- In2Ti4ON (P-3m1), (10-11) slab: RPBE (remark: on (10−11), next to Ti) dissociation barrier of adsorbed H2O (RPBE) 0.30 eV, H2O dissociation TS energy (RPBE) -0.20 eV, DFT-RPBE energy of side-by-side H2O dissociation products -1.87 eV